Computed values

When boron at the Σ17 (530) symmetric grain boundary with tilt axis [001] in body-centred cubic tungsten (solute in interstitial positions, 1.14 per nm² of boundary area) is calculated with r2SCAN + Landauer transport (remark: this method missed its lab check on pure metals' clean boundaries; may not be converged), the specific resistance added to the clean boundary's is -0.15 fΩ m², the specific resistance is 1.40 fΩ m², the mean electron reflection probability is 53.9 % and the Landauer conductance per area is 0.3864 ×10¹⁵ S/m².